Computed values

According to r²SCAN, Cu5Ba10O17 in Immm has a ΔEf of -2.1 eV/atom. According to r²SCAN, gamma-iron disilicide has a ΔEf of -0.1 eV/atom. As measured, FeSi2 (β-lebeauite, Cmce) has a formation enthalpy of -19.4 kcal/mol (298 K). According to r2SCAN+rVV10, ZnBaOSe in Cmcm has a ΔEf of -2.0 eV/atom. At the HSE06+D3 level, TmTlTe2 in R-3m shows a ΔEf of -1.2 eV/atom.